Calculated properties

Calculations on the initial uptake of (cyclopentadienyl)tris(dimethylamido)hafnium after the inhibitor 1-octanethiol (100 Pa; a full layer wherever it stays) on bare Cu(111) as against amorphous SiO₂ with 4.1 × 10¹⁴ OH/cm² (precursor pressure of 10 Pa) with transition-state theory on rev-vdW-DF2//r2SCAN+rVV10 (no better than guessing on published processes) (remark: this method missed its lab check on sticking probabilities; first steps on ideal surfaces, not a film's selectivity; one patch of a glass that a learned potential made; the slab has a lower form; this approach missed its lab check on selectivity; uptake on Cu(111) is rough) yield a log10 uptake rate on Cu(111) minus log10 uptake rate on SiO₂ at 150 °C of -55.1 and a log10 uptake rate on Cu(111) minus log10 uptake rate on SiO₂ at 250 °C of -45.8.